crystal; symmetry; case; functional; remark; result
yttrium aluminum garnet (YAG); -; Ag dopant on an Y site, at the chemical-potential limit giving the lowest formation energy, Δμ(Ag) = 0 eV, Δμ(Y) = -8.43 eV (elemental references); r²SCAN with HSE06 band edges; not checked against measurements; "formation energy at the VBM for charge state +2 1.26 eV; formation energy at the VBM for charge state +1 1.85 eV; formation energy at the VBM for charge state 0 2.88 eV; formation energy at the VBM for charge state -1 4.75 eV; formation energy at the VBM for charge state -2 7.84 eV; defect formation energy with EF halfway between the VBM and CBM 1.59 eV"
ordered Ga0.75Al0.25P; P-43m, cubic; Er dopant on an Al site, atomically ordered alloy, growth limit most favourable to defect formation, erbium and aluminum chemical potentials of -2.61 and -0.44 eV, respectively, measured from the elements; r²SCAN with HSE06 band edges; "the guest's 4f shell is frozen; not checked against measurements"; "formation energy at the VBM for charge state 0 2.43 eV; defect formation energy with EF halfway between the VBM and CBM 2.43 eV"
α-arsenic triselenide; -; Au interstitial defect, growth conditions chosen to minimise the dopant's formation energy, Au chemical potential -0.04 eV referenced to the element; r²SCAN+rVV10 with HSE06 band edges; "a lower state may be missing; an unsure finite-size correction; not checked against measurements"; formation energy at the VBM for charge state +3 -0.33 eV